WRuNi2 (P4/mmm) | optB88-vdW | average DOS within approximately ±0.4 eV of the Fermi level 0.762 states/eV per atom
ordered BaPbHf1.5Zr0.5O6 (P-4m2) | MS1 (remark: doubtful: it includes the strain energy of another functional's geometry) | enthalpy of formation -3.04 eV/atom
orthorhombic In2Ba2O5, Zn(In) center (6-fold site), 1 in every 8 substituted | vdW-DF-C09 (remark: doubtful: the moment doesn't fit the electron count, so bands are partly filled on this k-mesh) | total spin magnetic moment of the cell 0.667 Bohr magnetons | largest on-site spin moment 0.092 Bohr magnetons
MgPd5Ag4 (P4/mmm), (110) surface, 4.5 Å film | r2SCAN | surface formation energy 1.25 J/m2
SnGa2Te (I-42d) | HISS+SOC | theoretical E_g^dir 0.688 eV
SnSrLi2Se4 (I-42m), Mg(Li) center, 1 in every 8 substituted | r2SCAN | theoretical largest spacing between adjacent energy levels near the Fermi level 1.964 eV | theoretical gap between the highest occupied and lowest unoccupied levels 0.000 eV
AlAu3Mn2 (P4mm), (110)-oriented surface, slab thickness = 7.1 Å | optB88-vdW (remark: doubtful: it includes the strain energy of another functional's geometry) | surface formation energy 1.18 J/m2
SnPd2Ti, thin (110)-oriented layer, ~9 Å thick, outermost Pd replaced by Pt | LDA | average DOS within approximately ±0.2 eV of the Fermi level 0.779 states/eV per atom
AuPd2Y2 (P4/mbm), (100)-oriented surface, slab thickness = 14.8 Å | HSE06 | workfunction 3.29 eV
Sn2Co (I4/mcm), Sb(Sn) center, 1 in every 16 substituted | r2SCAN+rVV10 | substitution energy E_sub 0.21 eV
NbW3 (Fm-3m), (110) surface, 9.0 Å film | r2SCAN | workfunction 4.68 eV
Pt5TiP (P4/mmm), neutral Va(Ti) center, periodic cell with 28 atoms | r2SCAN (remark: doubtful) | average DOS within approximately ±0.4 eV of the Fermi level 0.315 states/eV per atom
BiIn3Te2 (I4/mmm), Fe(In) center (next to 4 Bi and 2 Te), 1 in every 15 substituted | r2SCAN | average DOS within approximately ±0.4 eV of the Fermi level 0.407 states/eV per atom | spin polarisation near the Fermi level -14.60 % | total spin magnetic moment of the cell 3.131 Bohr magnetons | largest on-site spin moment 3.195 Bohr magnetons
β-Si3N4 (P63/m), Mn substituting for Si, 1 in 18 | PBEsol (remark: doubtful) | theoretical largest spacing between adjacent energy levels near the Fermi level 1.507 eV; vs expt.: undoped Si3N4 (amorphous): band gap 5.0 eV (approximate value)
In2RhLa (Cmcm), (001)-oriented surface, slab thickness = 11.9 Å | HISS | average DOS within approximately ±0.2 eV of the Fermi level 0.509 states/eV per atom
Al4CuTi5 (P4/mmm), neutral Cu(Ti) center (site 2 of 3), periodic cell with 40 atoms | r2SCAN | mean outward displacement of first-shell atoms from the defect site -0.039 Å | largest host-atom relaxation distance 0.109 Å
MgW2O6 (Pmn21), N substituting for O (site 1 of 4), 1 in 24 | r2SCAN | substitution energy E_sub 2.36 eV
Zn4LaMg2 (I4/mmm), neutral Va(Mg) center, periodic cell with 28 atoms | PBEsol | average DOS within approximately ±0.4 eV of the Fermi level 0.473 states/eV per atom
Zr3SSe5 (P3m1), neutral S vacancy, 36-atom cell | rVV10 (remark: doubtful: the moment doesn't fit the electron count, so bands are partly filled on this k-mesh) | total spin magnetic moment of the cell 1.081 Bohr magnetons | largest on-site spin moment 0.117 Bohr magnetons
Al9CaSr4 (R-3m) | r2SCAN | average DOS within approximately ±0.4 eV of the Fermi level 0.412 states/eV per atom
PtTl2Cl4Br2 (I4/mmm), (101)-oriented surface, slab thickness = 11.4 Å | r2SCAN | surface formation energy 0.08 J/m2
AgCuNiSn (Ama2), Pd substituting for Cu, 1 in 8 | vdW-DF-cx (remark: doubtful: it includes the strain energy of another functional's geometry) | substitution energy E_sub -0.79 eV
FeSc2C2 (C2/m), (010)-oriented surface, slab thickness = 9.2 Å | PBEsol+DMFT | max. long-lived d moment (PM state) 0.843 Bohr magnetons | maximum short-time (τ = 0) d-shell moment 1.921 Bohr magnetons | quasiparticle mass renormalisation 1.777
Pd8PtFeMn2 (Cm) | HSE12s | theoretical band gap E_g 0.00 eV